DFT results

Q: What does HSE12 give for the (11-20) surface plane of rhombohedral Ti2CuAl4 intermetallic [R3m] (7.0 Å thick layer)?
A: The calculated energy band gap is 0.0 eV.

Q: What does DFT (LDA) give for monoclinic Ta24MoW11 intermetallic [Cm]?
A: The DOS within ~0.4 eV of EF is 0.928 states/eV per atom.

Q: What does DFT (r2SCAN) give for the (10-10) surface plane of hexagonal La2RuCo3 intermetallic [P63/mmc] (8.9 Å thick layer) (remark: doubtful)?
A: The workfunction is 2.2 eV.

Task: estimate the r²SCAN+rVV10 result for the (001) surface plane of triclinic Mn2CuAs2O8 [P-1] (18.5 Å thick layer) (remark: doubtful: it includes the strain energy of another functional's geometry).
Answer: specific surface energy 0.6 J/m^2